Computed values

Within ωB97M-V//ωB97X-D3(BJ), the reactant adduct in the vapor-phase ligand-exchange step ScCl₃ + SiH₂I₂ → ScCl₂I + SiH₂ClI (singlet state) (remark: not checked against measurements) is found to have a H(298 K) − ΣH(free reactants, 298 K) of -68.0 kJ mol⁻¹.

an intermediate of the gas-phase oxidative addition Ir(MeCp) + CH4 → IrH(MeCp)(CH3) (triplet state, old and new bonds both present) was studied in PW6B95-D3(BJ)//ωB97X-D3(BJ) (remark: not checked against measurements; strong spin-orbit coupling is left out), where its H(298 K) − ΣH(free reactants, 298 K) equals -71.2 kJ mol⁻¹.

the product complex for the gas-phase ligand-exchange reaction SiBr₄ + AlCl₃ → SiBr₃Cl + AlBrCl₂ (singlet state) was studied in ωB97M-V//ωB97X-D3(BJ) (remark: not checked against measurements), where its H(298 K) − ΣH(free reactants, 298 K) equals -36.6 kJ mol⁻¹.

the reactant complex of the gas-phase ligand exchange SiF4 + AlCl3 → SiClF3 + AlCl2F (singlet) was studied in PW6B95-D3(BJ)//ωB97X-D3(BJ) (remark: not checked against measurements), where its H(298 K) − ΣH(free reactants, 298 K) equals -28.8 kJ mol⁻¹.

the product complex of the gas-phase ligand exchange Ti(CH3)Cl3 + AlH3 → TiH(CH3)Cl2 + AlH2Cl (singlet) was studied in r2SCAN-D4//ωB97X-D3(BJ) (remark: not checked against measurements), where its H(298 K) − ΣH(free reactants, 298 K) equals -92.7 kJ mol⁻¹.

an intermediate of the gas-phase ligand exchange Ga(CH3)3 + AlCl3 → Ga(CH3)2Cl + Al(CH3)Cl2 (singlet, with both the old and the new bonds) was studied in PW6B95-D3(BJ)//ωB97X-D3(BJ) (remark: not checked against measurements), where its H(298 K) − ΣH(free reactants, 298 K) equals -101.6 kJ mol⁻¹.

the reactant complex of the gas-phase protolysis Rh(acac)3 + HCl → Rh(acac)2Cl + Hacac (singlet; Hacac: acetylacetone (enol), acac: acetylacetonate) was studied in PW6B95-D3(BJ)//ωB97X-D3(BJ) (remark: not checked against measurements), where its H(298 K) − ΣH(free reactants, 298 K) equals -32.8 kJ mol⁻¹.

Within PBE0-D3(BJ)//ωB97X-D3(BJ), the reactant complex of the gas-phase protolysis AlCl3 + CH3OH → Al(CH3O)Cl2 + HCl (singlet) (remark: not checked against measurements) is found to have a H(298 K) − ΣH(free reactants, 298 K) of -128.7 kJ mol⁻¹.

the pre-abstraction complex for WOCl₄ + CH₃ → WOCl₃ + CH₃Cl (gas phase) (calculated as a doublet) was studied in ωB97M-V//ωB97X-D3(BJ) (remark: not checked against measurements; strong spin-orbit coupling is left out), where its H(298 K) − ΣH(free reactants, 298 K) equals -21.4 kJ mol⁻¹.

the reactant complex of the gas-phase reaction Si(CH3)3(NHSi(CH3)3) + Si(NH2)4 → Si(CH3)3(NH2) + Si(CH3)3(NHSi(NH2)3) (singlet; second reactant: a molecular model of an amino group; surface modeled: silicon nitride) was studied in PBE0-D3(BJ)//ωB97X-D3(BJ) (remark: not checked against measurements), where its H(298 K) − ΣH(free reactants, 298 K) equals -30.6 kJ mol⁻¹.

a ligand-exchange intermediate for Al(CH₃)₃(g) + AlH₃(g) → AlH(CH₃)₂(g) + AlH₂(CH₃)(g) (total spin 0, having both the existing and the new bonds) was studied in ωB97M-V//ωB97X-D3(BJ) (remark: not checked against measurements), where its H(298 K) − ΣH(free reactants, 298 K) equals -114.8 kJ mol⁻¹.

Within r2SCAN-D4//ωB97X-D3(BJ), the reactant complex of the gas-phase oxidative addition Ir(C2H4)Cp + CH3OH → IrH(C2H4)(CH3O)Cp (singlet state) (remark: not checked against measurements) is found to have a H(298 K) − ΣH(free reactants, 298 K) of -69.2 kJ mol⁻¹.

the reactant complex for gas-phase oxidative addition of CH₃OH to Ru(CO)₃ to give RuH(CH₃O)(CO)₃ (singlet state) was studied in ωB97M-V//ωB97X-D3(BJ) (remark: not checked against measurements), where its H(298 K) − ΣH(free reactants, 298 K) equals -105.0 kJ mol⁻¹.

the reactant complex of the gas-phase ligand exchange Rh(acac)(cod) + BH3 → RhH(cod) + BH2OC(CH3)(CHC(CH3)(O)) (singlet; acac: acetylacetonate, cod: 1,5-cyclooctadiene) was studied in PBE0-D3(BJ)//ωB97X-D3(BJ) (remark: not checked against measurements), where its H(298 K) − ΣH(free reactants, 298 K) equals -80.3 kJ mol⁻¹.

the product complex of the gas-phase ligand exchange HfF4 + Si2H6 → HfHF3 + SiH3SiH2F (singlet) was studied in ωB97M-V//ωB97X-D3(BJ) (remark: not checked against measurements), where its H(298 K) − ΣH(free reactants, 298 K) equals 50.7 kJ mol⁻¹.

the reactant complex of the gas-phase abstraction Ru(dmbd)(CO)3 + CH3 → Ru(CH3C(CH2)C(CH2)CH2)(CO)3 + CH4 (doublet; dmbd: 2,3-dimethylbutadiene) was studied in r2SCAN-D4//ωB97X-D3(BJ) (remark: not checked against measurements), where its H(298 K) − ΣH(free reactants, 298 K) equals -5.1 kJ mol⁻¹.

Within r2SCAN-D4//ωB97X-D3(BJ), the reactant complex of the gas-phase reaction HF + cyclo[NHSiH2NHSiH2] → NH2SiH2NHSiH2F (singlet; second reactant: a molecular model of a silazane ring of two Si; surface modeled: silicon nitride) (remark: not checked against measurements; a structure keeps a stray imaginary mode) is found to have a H(298 K) − ΣH(free reactants, 298 K) of -36.6 kJ mol⁻¹.

Within PBE0-D3(BJ)//ωB97X-D3(BJ), a ligand-exchange intermediate for WOCl₄(g) + BH₃(g) → WH(O)Cl₃(g) + BH₂Cl(g) (total spin 0, having both the existing and the new bonds) (remark: not checked against measurements) is found to have a H(298 K) − ΣH(free reactants, 298 K) of -71.9 kJ mol⁻¹.

the pre-reaction complex of the gas-phase reaction HF + Si(NH₂)(OSiH₃)₃ → NH₃ + SiF(OSiH₃)₃ (singlet; second reactant: a molecular model of an amino group on oxide; surface modeled: silicon oxynitride) was studied in ωB97M-V//ωB97X-D3(BJ) (remark: not checked against measurements), where its H(298 K) − ΣH(free reactants, 298 K) equals -41.6 kJ mol⁻¹.

the initial complex formed by RhCl(PF₃)₂ and SiH₄ en route to Rh(SiH₃)(PF₃)₂ and HCl via gas-phase silylation (singlet state) was studied in ωB97M-V//ωB97X-D3(BJ) (remark: not checked against measurements), where its H(298 K) − ΣH(free reactants, 298 K) equals -77.7 kJ mol⁻¹.

the product complex for the gas-phase ligand-exchange reaction ScCl₃ + SiH₂I₂ → ScCl₂I + SiH₂ClI (singlet state) was studied in PBE0-D3(BJ)//ωB97X-D3(BJ) (remark: not checked against measurements), where its H(298 K) − ΣH(free reactants, 298 K) equals -70.8 kJ mol⁻¹.

the reactant complex of the gas-phase ligand exchange Ir(Me-amd)(CO)2 + BH3 → IrH(CO)2 + BH2N(C(CH3)(NCH3))(CH3) (singlet; Me-amd: N,N'-dimethylacetamidinate) was studied in PBE0-D3(BJ)//ωB97X-D3(BJ) (remark: not checked against measurements), where its H(298 K) − ΣH(free reactants, 298 K) equals -111.8 kJ mol⁻¹.

a ligand-exchange intermediate for WF₆(g) + AlCl₃(g) → WClF₅(g) + AlCl₂F(g) (total spin 0, having both the existing and the new bonds) was studied in ωB97M-V//ωB97X-D3(BJ) (remark: not checked against measurements), where its H(298 K) − ΣH(free reactants, 298 K) equals -25.7 kJ mol⁻¹.

Within PW6B95-D3(BJ)//ωB97X-D3(BJ), the complex between the products RuO₃ and Si(O)(OSiH₃)₃ of the gas-phase reaction of RuO₄ with Si(OSiH₃)₃ (doublet; second reactant: a molecular model of an E′ centre, which is a threefold Si with an unpaired electron; surface modeled: silica) (remark: not checked against measurements) is found to have a H(298 K) − ΣH(free reactants, 298 K) of -402.5 kJ mol⁻¹.